bare Pt(111) slab, one impact of a neutral 6.8 eV Xe atom, incidence angle 30° from the surface normal, impact parameters 1.38 and 1.12 Å to two top-layer Pt atoms, slab at 0 K, depth measured from the topmost host atom, positive inward by r2SCAN molecular dynamics (remark: one trajectory, not a mean) => kinetic energy of the projectile (at 123.2 fs) 2.56 eV, kinetic energy of the projectile (at 153.2 fs) 2.93 eV, kinetic energy of the projectile (at 212.2 fs) 3.43 eV, kinetic energy of the projectile (at 241.1 fs) 3.42 eV, kinetic energy of the projectile (at 270.2 fs) 3.38 eV, kinetic energy of the projectile (at 328.8 fs) 3.31 eV
adsorbate-free cubic-phase TaN(100) with structural distortion, Si atom (in C6H15NSi; bonded to H and N, and to N and 3 Ta of the surface) of reacted SiH3(NiPr2) (split into C6H16NSi (on N and Ta) and H (on Ta)), 0.65 nm⁻² coverage by r2SCAN on r2SCAN+rVV10 geometries (remark: the thin slab distorts; the surface is metastable, as it has a lower form; other products may be lower) => Bader charge of Si (ground state) 2.18 e, Bader charge of Si (with the core hole, counting its charge) 1.52 e, adsorbate's gain of Bader electrons with the core hole (which overstates the charge transfer) 1.21
HCHO_ads on molybdenum (111) by optB88-vdW//rev-vdW-DF2 (remark: the same calculation in rev-vdW-DF2 missed its lab check) => adsorption energy (negative if bound) -2.19 eV, formation energy (against CH4(g), H2O(g) and H2(g)) 0.07 eV
atomic I adlayer on the Mo/Si-terminated (110) surface of tetragonal MoSi2, surface cell area 1.25 nm² by rev-vdW-DF2 (remark: not checked against measurements) => mean formation energy per adsorbate (5.6 per nm², against I2(g)) -1.81 eV, mean formation energy per adsorbate (6.4 per nm², against I2(g)) -1.60 eV, mean formation energy per adsorbate (7.2 per nm², against I2(g)) -1.47 eV
single Ti atom adsorbed on clean AlN(10-10) by transition-state theory on r2SCAN+rVV10 (remark: this method missed its lab check on barriers; the adatom is metastable, as it's lower once it enters or rearranges the surface; assumes that the spin changes freely along the path) => rate per path of hopping in the second easiest direction (25 °C) 5e-24 s⁻¹, rate per path of hopping in the second easiest direction (100 °C) 1.1e-16 s⁻¹, rate per path of hopping in the second easiest direction (250 °C) 2.8e-08 s⁻¹, rate per path of hopping in the second easiest direction (400 °C) 0.0012 s⁻¹
the aqueous oxidation of the Si-Si bond of SiH3-SiH3 (a cluster model of silicon) by H2O2 with F⁻, 3 further explicit waters, etchant at 1 mol/L, its parts already together, multistep oxidation by B3LYP-D4/C-PCM (remark: this method missed its lab check) => Gibbs energy rise at 25 °C (between the two points that set ωB97M-V's barrier) 99.7 kJ/mol
gaseous Rh(CO)(PH3), name: carbonyl(phosphine)rhodium by B2GP-PLYP-D3(BJ)//ωB97X-D3(BJ) (remark: not checked against measurements; a ground state's spin is unsure) => adiabatic ionization energy 7.08 eV
amorphous In-Ga-Zn oxide (In:Ga:Zn = 10:1:1), O atom (bonded to 4 In; 2.79 Å from the defect) at interstitial H (charge -1; as a hydroxyl; nearest metals In at 2.6 Å, In at 2.7 Å, In at 2.7 Å, In at 2.8 Å and In at 2.9 Å) by r2SCAN meta-GGA (remark: such values missed their lab check; a learned potential made the glass; it may ionize in a larger cell; metals trap two of the electrons, and in HSE06 such forms are almost never as stable as charge +1) => quadrupole coupling C_Q of ¹⁷O 2.16 MHz, field-gradient asymmetry η 0.76
anatase TiO2:N,F (1 N and 1 F at O sites, 16-formula-unit cell), lowest arrangement found, stress-free, space group Pmm2, the ideal anatase cell's axes a ≤ b, single domain at 0 K and fixed strain by r2SCAN+rVV10 with PBEsol's Born charges and ε∞ (remark: this method missed its lab check) => permittivity between fields of ±1 MV/cm (along b) 57.1, polarization induced by 1 MV/cm (along b) 4.97 μC/cm², energy density stored at 1 MV/cm (along b) 2.48 J/cm³
the gas-phase dissociation MnMe(CO)4⁻ → Mn(CO)4 + CH3⁻ by ωB97M-V//ωB97X-D3(BJ) (remark: not checked against measurements; a ground state's spin is unsure) => dissociation energy at 0 K 4.07 eV
a regular Hf-O bond near the interface of monoclinic HfO2(001) on amorphous SiO2, 0.3 Å into the monoclinic HfO2 from interface 1, total charge 0, reaction: Hf-O + NH3 → Hf-NH2 + H-O by r2SCAN+rVV10 (remark: one path at one site in one model; not checked against measurements) => forward barrier 2.24 eV, reverse barrier 0.74 eV, reaction energy (final less initial state) 1.49 eV
ClF3 on mono-F-terminated Si(100)-(2×1), both dimer atoms carrying one F each, coverage 0.85 per nm², reacted: split into Cl (on Si) and 3 × F (on Si), 3 Cl-F bonds opened by r2SCAN+rVV10 (remark: not checked against measurements; other products may be lower) => reactive adsorption energy from the gas (negative if exothermic) -11.68 eV